First-principles data

## Mn6NiBi2 [P-62m]
LDA (VWN) results
remark: not the ground state
density of states within about 0.2 eV of the Fermi energy: 1.081 states/eV per atom
spin polarization near EF: -31.52 %
highest spin magnetic moment among all atomic sites: 3.159 Bohr magnetons

## LiYbCu2P2 [P-3m1]
hybrid DFT (HSE06) results
calculated band gap Eg: 0.00 eV

## BaHgBi [P63/mmc]
MACE-MPA-0 (machine-learned potential) results
volume: 37.1 Å^3/atom

## SrCaSn4O10 [P1]
DFT-PBEsol results
calculated band gap Eg: 1.68 eV

## 3R-LaCuO2, ε_biax = -1.5% in the (11-20) plane
hybrid DFT (HSE06) results
conduction-band effective mass: 0.66 mₑ

## PbGeSeO6 [P312], [0001] axis strained by +1.5%, remaining dimensions unchanged
MACE-MPA-0 (machine-learned potential) results
E_strain: 1.134 meV per atom
uniaxial tensile stress (negative in compression): 1.810 GPa

## Y2ZnSnO6 [C2/m]
DFT-PBEsol results
conduction-band effective mass: 0.42 mₑ

## Mn3Pt4Cu [P4/mmm]
hybrid DFT (HSE06) results
remark: not the ground state; doubtful: it relaxed to a cell whose proportions differ from the given one's by over 8%
heat of formation: -0.66 eV/atom

## Cd3AsCl3 [Pm]
r²SCAN+D4 results
heat of formation: -0.91 eV/atom

## Ti3GeN2 [P63/mmc]
MS0 results
remark: doubtful: it includes the strain energy of another functional's geometry
heat of formation: -1.44 eV/atom

## Ni2Mo2AgCu3 [P4mm]
DFT (r2SCAN) results
volume: 13.0 Å^3/atom

## Pt2CoPdNi4Si4 [Amm2], ε_biax = +1% in the (001) plane
DFT (r2SCAN) results
volume: 12.3 Å^3/atom

## Tl2CuAuI6 [I4/mmm], at the lattice parameters of Cs2CuAuI6
DFT (LDA) results
calculated band gap Eg: 0.82 eV

## GePb8C3 [P3m1], ε_biax = +0.5% in the (0001) plane
r²SCAN+rVV10 results
density of states within about 0.4 eV of the Fermi energy: 0.403 states/eV per atom
E_strain: 0.232 meV per atom
⟨σ∥⟩ (tension positive): 0.523 GPa

## BaBiSe2F [P4/nmm]
hybrid DFT (HSE06) results
calculated band gap Eg: 1.06 eV

## LaAgO [P4/nmm]
r²SCAN+D3(BJ) results
heat of formation: -2.17 eV/atom

## BaAg2ZnSn [Imm2]
DFT-PBEsol results
bulk modulus B0: 57 GPa

## V2Te [C2/m]
PET-OMat-S (machine-learned potential) results
volume: 17.8 Å^3/atom

## Sc3IrZn2 [I4/mmm], I4/mmm order with 67% unlike pairs
SCAN results
remark: doubtful: it includes the strain energy of another functional's geometry
heat of formation: -0.75 eV/atom

## Na2OsCl6 [R-3], ε_biax = -1% in the (0001) plane
HSE12s results
remark: doubtful
calculated band gap Eg: 1.82 eV

## Ta3Ni4 [I4/mmm], +1.6% biaxial strain in the (110) plane, other dimensions held
EAM (force field) results
remark: doubtful: it relaxed to a cell whose proportions differ from the given one's by over 8%
E_strain: 6.605 meV per atom
⟨σ∥⟩ (tension positive): 4.723 GPa

## Ca8Co [Fm-3m]
HSE12s results
calculated band gap Eg: 0.00 eV

## La3LuSc2O9 [P3m1], -3% biaxial strain in the (0001) plane, other dimensions held
hybrid DFT (HSE06) results
nearest-neighbor distance averaged over all atoms: 2.221 Å
shortest bond length from Sc to its first coordination sphere: 2.027 Å
longest Sc–neighbour distance in the first coordination sphere: 2.435 Å

## NaBaCdSb [P4/nmm]
PET-OMat-S (machine-learned potential) results
stiffness matrix element C11: 29.91 GPa
stiffness matrix element C12: 16.04 GPa
stiffness matrix element C13: 14.91 GPa
stiffness matrix element C33: 34.76 GPa
stiffness matrix element C44: -0.56 GPa

## NaLiTiF6 [P312]
DD-PBE0 results
calculated band gap Eg: 9.74 eV

## InAs2Al2P5 [C2221]
DFT (r2SCAN) results
remark: doubtful
hole effective mass (harmonic mean over directions): 0.288 mₑ

## ZrW2TiC4 [C2/m]
BLYP results
heat of formation: -0.55 eV/atom

## NbW3Se7Te [P3m1]
r²SCAN+D3(BJ) results
ρ_calc: 8.545 g/cm³
nearest-neighbor distance averaged over all atoms: 2.562 Å
cell parameter a: 3.356 Å
lattice parameter c: 26.39 Å
average distance from the Nb site to its 6 nearest neighbors: 2.663 Å

## Nb2Pt2Se5Te3 [P3m1], at the lattice parameters of Ti2Pt2Se5Te3
HSE06+D3(BJ) results
calculated band gap Eg: 0.00 eV

## MgHg2Be2S5 [I-4m2]
MN12-L results
calculated band gap Eg: 1.73 eV

## Pb5SSe4 [C2/m], ε_biax = -1% in the (001) plane
GFN1-xTB (tight binding) results
E_strain: 2.183 meV per atom
⟨σ∥⟩ (tension positive): -1.417 GPa

## BaAu2AlGa [Pmm2], +2.4% shear strain between [010] and [001]
DFT (r2SCAN) results
nearest-neighbor distance averaged over all atoms: 2.799 Å
shortest bond length from Au to its first coordination sphere: 2.610 Å
longest Au–neighbour distance in the first coordination sphere: 2.712 Å